Simulation summary

BaSrW2O8 [I-4], +1.5% biaxial strain in the (001) plane / HSE06 / theoretical direct band gap: 5.913 eV
GaB3N3As [Cm, no. 8], at p = 4 GPa / rev-vdW-DF2 / theoretical direct band gap: 0.346 eV